Simulation summary

[ωB97X-D3(BJ)] gaseous Te(iPr)Cl⁺, doublet, cation of: chloro(isopropyl)tellurium: vibrational zero-point energy = 2.599 eV
[ωB97X-D3(BJ)] gaseous TiCl2(NEt2), name: dichloro(diethylamido)titanium: vibrational zero-point energy = 3.877 eV